When a neutral vacancy on the mercury sublattice in CdHgZn2S4 (space group I-4) (32-atom supercell, elemental reference states) is calculated with HSE06 (remark: doubtful: it includes the strain energy of another functional's geometry), the formation energy is 3.62 eV.
We ran r²SCAN+rVV10 on a neutral vacancy on the oxygen sublattice in BaRhBiO6 (space group P312) (27-atom supercell, elemental reference states) and found that its formation energy is 1.60 eV.
We ran HSE06 on a neutral vacancy on the strontium sublattice in Sr2ZrAlO6 (space group Fm-3m) (30-atom supercell, elemental reference states) (remark: doubtful: it includes the strain energy of another functional's geometry) and found that its formation energy is 10.62 eV.
When a neutral copper interstitial in Zn2SSe (space group Pmc2_1) (32-atom supercell, elemental reference states) is calculated with r²SCAN+D4, the formation energy is 3.17 eV.
We ran HSE06 on a neutral vacancy on the indium sublattice (next to 2 Hg and 4 Te) in In4HgTe3 (space group P2/c) (32-atom supercell, elemental reference states) (remark: doubtful: it includes the strain energy of another functional's geometry) and found that its formation energy is 0.35 eV.
We ran PBEsol+D3(BJ) on a neutral indium antisite on the arsenic site (site 3 of 5) in In7AlAs5Sb3 (space group Pm) (32-atom supercell, elemental reference states) (remark: doubtful: it includes the strain energy of another functional's geometry) and found that its formation energy is 1.78 eV.
When a neutral lithium interstitial in Sr2CdTeO6 (space group C2/m) (30-atom supercell, elemental reference states) is calculated with HSE06 (remark: doubtful: it includes the strain energy of another functional's geometry), the formation energy is 0.97 eV.
We ran MS1 on a neutral Se interstitial in Cd5SSeTe3 (space group Cm) (30-atom cell, from the pure elements) (remark: doubtful: it includes the strain energy of another functional's geometry) and found that its formation energy is 0.85 eV.
We ran HSE06 on a neutral vacancy on the platinum sublattice in Pt2Cu3 (space group P4_2/m) (40-atom simulation cell, Cu-rich chemical potentials) (remark: doubtful: it includes the strain energy of another functional's geometry) and found that its formation energy is 0.84 eV.
When a neutral gold antisite on the gallium site in Y4AuGaO (space group P2_1/m) (28-atom supercell, elemental reference states) is calculated with HSE06 (remark: doubtful: it includes the strain energy of another functional's geometry), the formation energy is -0.14 eV.
When a neutral vacancy on the arsenic sublattice in SrIr6SiAs3 (space group P-6m2) (33-atom supercell, elemental reference states) is calculated with r2SCAN, the formation energy is 2.34 eV.
We ran r²SCAN+rVV10 on a neutral germanium antisite on the iron site (next to 1 Co, 9 Fe and 4 Ge) in Fe4CoGe2 (space group R-3m) (28-atom supercell, elemental reference states) (remark: doubtful: it includes the strain energy of another functional's geometry) and found that its formation energy is 0.97 eV.
We ran optB86b-vdW on a neutral As-on-Sb antisite (site 4 of 4) in In5AlAs2Sb4 (space group P1) (36-atom cell, from the pure elements) (remark: doubtful: it includes the strain energy of another functional's geometry) and found that its formation energy is -0.33 eV.
We ran PET-OMAD-S (machine-learned potential) on a neutral vacancy on the zinc sublattice in Sr3Rh2Zn (space group R-3c) (24-atom supercell, elemental reference states) and found that its formation energy is 1.28 eV.
We ran GAM on a neutral vacancy on the strontium sublattice in SrPd4Si (space group Pmma) (24-atom supercell, elemental reference states) (remark: doubtful: it includes the strain energy of another functional's geometry) and found that its formation energy is 2.45 eV.
When a neutral Al vacancy (site 1 of 3) in Ru6Al5P (space group Immm) (24-atom cell, from the pure elements) is calculated with HSE06 (remark: doubtful: it includes the strain energy of another functional's geometry), the formation energy is 4.54 eV.
We ran r2SCAN on a neutral vacancy on the copper sublattice in Mg3AgCu2 (space group P4/mmm) (24-atom supercell, elemental reference states) and found that its formation energy is 0.54 eV.
We ran r2SCAN on a neutral vacancy on the nickel sublattice in NiSi2 (nickel disilicide) (space group I4/mmm) ((001) biaxial strain ε = -0.75%, 24-atom cell, Ni-rich limit) (remark: doubtful: it includes the strain energy of another functional's geometry) and found that its formation energy is 2.50 eV.
When a neutral vacancy on the tellurium sublattice (site 2 of 2) in Pt3S2Se2Te2 (space group Cm) (36-atom supercell, elemental reference states) is calculated with HSE06+D3(BJ) (remark: doubtful: it includes the strain energy of another functional's geometry), the formation energy is 2.78 eV.
We ran SevenNet-0+D3(BJ) (machine-learned potential) on a neutral Se vacancy (site 3 of 3) in Ga4Se3S (space group P-6m2) (48-atom cell, from the pure elements) and found that its formation energy is 2.23 eV.
When a neutral vacancy on the oxygen sublattice (site 8 of 8) in Mg3Ga2GeO8 (space group Cm) (28-atom supercell, elemental reference states) is calculated with r2SCAN, the formation energy is 6.28 eV.
We ran MACE-MPA-0 (machine-learned potential) on a neutral N vacancy (site 1 of 3) in SrCa2WN4 (space group Pmn21) (32-atom cell, from the pure elements) and found that its formation energy is 3.21 eV.
We ran HSE06 on a neutral H interstitial in InTaOBr4 (space group P1) (28-atom cell, from the pure elements) (remark: doubtful: it includes the strain energy of another functional's geometry) and found that its formation energy is 0.97 eV.
We ran r²SCAN+SOC on a neutral vacancy on the carbon sublattice (site 1 of 5) in ZrWTi3C5 (space group R3m) (40-atom supercell, elemental reference states) (remark: doubtful: it includes the strain energy of another functional's geometry) and found that its formation energy is 1.08 eV.
We ran r2SCAN on a neutral P-on-Ga antisite (site 3 of 3) in Ga3Al2N4P (space group Cm) (30-atom cell, from the pure elements) and found that its formation energy is 2.87 eV.
When a neutral hydrogen interstitial in Ir2NiCu2Al3 (space group Cmm2) (32-atom supercell, elemental reference states) is calculated with r2SCAN, the formation energy is 0.51 eV.
When a neutral vacancy on the nitrogen sublattice (site 1 of 8) in Y3Sc5N8 (space group Pm) (32-atom supercell, elemental reference states) is calculated with r²SCAN+D3(BJ)-ATM, the formation energy is 3.94 eV.
We ran MACE-MPA-0+D3(BJ) (machine-learned potential) on a neutral vacancy on the tellurium sublattice in HgCdSTe (space group R3m) (28-atom supercell, elemental reference states) and found that its formation energy is 1.38 eV.
We ran PBEsol on a neutral copper antisite on the calcium site (15-fold site) in Ca3Cu8Ga3 (space group P-1) (28-atom supercell, elemental reference states) and found that its formation energy is 1.66 eV.
We ran MACE-MPA-0 (machine-learned potential) on a neutral aluminum antisite on the niobium site in Nb2V3Al (space group R-3m) (24-atom supercell, elemental reference states) and found that its formation energy is 0.36 eV.
When a neutral vacancy on the sulfur sublattice (site 4 of 8) in NbW2SnS8 (space group P3m1) (36-atom supercell, elemental reference states) is calculated with optB88-vdW (remark: doubtful: it includes the strain energy of another functional's geometry), the formation energy is 2.82 eV.
We ran PET-OMAD-S (machine-learned potential) on a neutral vacancy on the tellurium sublattice in Ge2STe (space group Cc) (32-atom supercell, elemental reference states) and found that its formation energy is 1.61 eV.